First-principles data

Formula; Symmetry; Functional; Remark; Result
intermetallic PdCu2Ag; Cmmm, #65; r²SCAN; -; "second-order elastic constant C11 220 GPa; second-order elastic constant C12 142 GPa; second-order elastic constant C13 100 GPa; second-order elastic constant C22 161 GPa; second-order elastic constant C23 143 GPa; second-order elastic constant C33 209 GPa"
Tl3PmDy2Se6; C2/m; r2SCAN+rVV10; -; ΔHf -1.60 eV atom⁻¹
Cu2V6O15; P-1; r2SCAN+U; metallic, and in good metals electrons carry most of the heat; "K/μ 2.18; longitudinal sound velocity 6.04 km/s; transverse elastic wave velocity vt 3.22 km/s; mean sound velocity vm 3.60 km/s; θD 473 K; κph,min 1.4 W m⁻¹ K⁻¹"
Hf3NiIr2Ga2Al; Amm2; r²SCAN; -; "Hf 5d PDOS at EF (states/eV/Hf atom) 0.27; Ni 3d PDOS at EF (states/eV/Ni atom) 0.18; Ir 5d PDOS at EF (states/eV/Ir atom) 0.15; Ga 4s PDOS at EF (states/eV/Ga atom) 0.006; Ga 4p PDOS at EF (states/eV/Ga atom) 0.16; Al 3p PDOS at EF (states/eV/Al atom) 0.15"
V3NiP2; Pmc21; r²SCAN; -; "⟨q_Bader⟩(V) 1.01 e; ⟨q_Bader⟩(Ni) -0.22 e; ⟨q_Bader⟩(P) -1.41 e"
CdSbO2Cl; P2_1/m, #11; r²SCAN; -; electron effective mass 0.76 mₑ
intermetallic Y6RhPd2; Immm, #71; r²SCAN; -; "ε″ (interband, 3 eV) 9.9; ε″ (interband, 5 eV) 6.3"
CsVO2(SeO3); P2_1, #4; r²SCAN; -; V/N 18.6 Å3/atom
Sr2Au7Sb (strontium gold antimonide); P-4m2, #115; r²SCAN; -; "volume-normalized absorption cross section of a small nanosphere in water (400–700 nm) 26 μm²/μm³; volume-normalized absorption cross section of a small nanosphere in water (700–1350 nm) 5.8 μm²/μm³"
SrSnSiO5; C2/c; r²SCAN; -; "electric field gradient (EFG) Vzz at silicon nuclei -0.82 ×10²¹ V/m²; ηQ(Si) 0.44"
RbYCuBr6 (rubidium yttrium copper bromide); P1, #1; HSE06; -; theoretical Eg (direct) 2.25 eV
Sc8As4S3; C2/m, #12; r²SCAN; -; "unscreened intraband plasma energy 2.94 eV; lowest principal unscreened plasma frequency 2.80 eV; first (lowest) plasmon energy 18.09 eV; solar absorptance αs (opaque) 57 %; VLT (10 nm film) 49 %; hyperbolic spectral bandwidth Δ(ħω) 0.00 eV"
Sc2Zr8O19; P-4m2; r2SCAN shifted to the HSE06 gap; -; "refractive index for 589 nm light polarised normal to the c axis 2.22; refractive index for 589 nm light polarised parallel to the c-axis 2.15"
Li2TiTaIr2Ga2; P-4m2, #115; r²SCAN; -; "Ga 4s orbital occupancy per atom 1.2; centroid of the occupied Ga 4s PDOS (EF = 0) -6.94 eV; Ga 4p orbital occupancy per atom 2.7; centroid of the occupied Ga 4p PDOS (EF = 0) -2.82 eV"
Cs2YbCl4 (cesium ytterbium chloride); I4/mmm, #139; r2SCAN+rVV10; -; "⟨q_Bader⟩(Cs) 0.87 e; ⟨q_Bader⟩(Yb) 1.59 e; ⟨q_Bader⟩(Cl) -0.83 e"
intermetallic NbPdAu2; P4/mmm, #123; r²SCAN; -; "dip position in the reflection spectrum 480 nm; R at the reflectance dip 54 %"
half-Heusler HfRuSb; -; r²SCAN; -; theoretical band gap with SOC 0.00 eV
Cu8Ga2Si (copper gallium silicide); C2/m, #12; r²SCAN; metallic, and in good metals electrons carry most of the heat; "K/μ 3.02; longitudinal sound velocity 5.06 km/s; transverse elastic wave velocity vt 2.43 km/s; mean sound velocity vm 2.73 km/s; θD 354 K; κph,min 1.0 W m⁻¹ K⁻¹"
SiH3F; P2_1/c, #14; r2SCAN+rVV10 shifted to the HSE06 gap; -; "direct absorption onset at α = 1 μm⁻¹ 7.69 eV; theoretical onset energy in excess of the band gap Eg 0.46 eV; direct absorption onset at α = 10 μm⁻¹ 8.21 eV; direct absorption coefficient at 589 nm 0.00 per μm; ideal solar cell efficiency for a 0.5 μm thick absorber with direct absorption only 0.0 %"
intermetallic NbAuBi; I4/mmm, #139; r²SCAN; -; "Nb 4d PDOS at EF (states/eV/Nb atom) 0.89; Au 5d PDOS at EF (states/eV/Au atom) 0.15; Bi 6s PDOS at EF (states/eV/Bi atom) 0.053; Bi 6p PDOS at EF (states/eV/Bi atom) 0.31"
intermetallic Ti2TaCo3; P4/mmm, #123; r²SCAN; -; "shear modulus 86.6 GPa; Young's modulus 224 GPa; Poisson's ratio σ 0.29; density 9.15 g/cm3; modulus of hydrostatic compression 179 GPa; elastic anisotropy index Aᵁ 0.03"
Hf3C2N; P-3m1; r²SCAN; -; "second-order elastic constant C11 527 GPa; second-order elastic constant C12 122 GPa; second-order elastic constant C13 123 GPa; second-order elastic constant C33 514 GPa; second-order elastic constant C44 202 GPa; second-order elastic constant C14 3.3 GPa"
intermetallic Sc2CuAu; Fm-3m, #225; r²SCAN; -; "lightness (L*) 63; a* coordinate in CIELAB color space 19; CIELAB b* 4; chroma (C*ab) 20"
La3Rh7B2; I4/mmm; r²SCAN; -; "magnetisation μ0M 0.024 T; spin polarization P at the Fermi energy -15 %"